{"compound": "KAgCrF6", "space_group": "P2/m", "method": "r²SCAN+U", "maximum local magnetic moment [μ_B]": 2.37, "magnetic polarization J [T]": 0.00, "lowest energy among non-FM spin configurations, referenced to FM [meV per magnetic atom]": -34}
{"compound": "Cs2MgH4", "space_group": "I4/mmm", "method": "r²SCAN+rVV10", "density [g/cm^3]": 3.70, "decomposition energy (negative if stable) [meV atom⁻¹]": 0, "cohesive energy [eV per atom]": 2.18}
{"compound": "FeCoO₃", "space_group": "Pna2₁", "method": "r2SCAN meta-GGA", "formation energy per atom [eV per atom]": -1.40}
{"compound": "Cr4OS5", "space_group": "C2", "method": "r2SCAN meta-GGA", "formation energy per atom [eV per atom]": -1.15}
{"compound": "LuCa₂TlO₅", "space_group": "Cmc2₁", "system": "no spin", "method": "r2SCAN meta-GGA", "density [g/cm^3]": 7.16, "cohesive energy [eV per atom]": 5.45}
{"compound": "Ga₂Fe₂La", "space_group": "I4/mmm", "method": "DFT (PBE)", "maximum local magnetic moment [μ_B]": 2.06, "magnetic polarization J [T]": 0.45, "modulus of the electron spin polarization P(E_F) [%]": 6, "lowest energy among non-FM spin configurations, referenced to FM [meV per magnetic atom]": 1}
{"compound": "InF₃ (indium trifluoride)", "space_group": "R3̄c", "experiment": "formation enthalpy = -3.0831 eV/atom (298 K)", "method": "r²SCAN+U", "formation energy per atom [eV per atom]": -2.82}
{"compound": "AlBe₂AgO₄", "space_group": "P3̄m1", "method": "r2SCAN meta-GGA", "atomic volume [A^3/atom]": 8.9}